First-principles data

Calculations on intermetallic La2Y5Sc2 [P-1, no. 2] with r2SCAN yield an elastic stiffness C44 of 22.4 GPa, an elastic stiffness C55 of 25.8 GPa, an elastic stiffness C66 of 17.5 GPa, an elastic stiffness C14 of -2.7 GPa, an elastic stiffness C15 of 0.4 GPa and an elastic stiffness C16 of 9.9 GPa. With r2SCAN, we obtain for intermetallic Ca2MgPd2Ga5 [P4/mbm, no. 127] a R at λ = 450 nm of 63 %, a R at λ = 550 nm of 68 %, a R at λ = 633 nm of 66 % and a R at λ = 650 nm of 67 %. With r2SCAN, we obtain for Sc5As2Se [Pnma, no. 62] a heat of formation of -1.27 eV per atom. Calculations on the barium mercury oxide BaHgO2 [R-3m, no. 166] with r2SCAN yield a CBM effective mass of 0.66 m_0.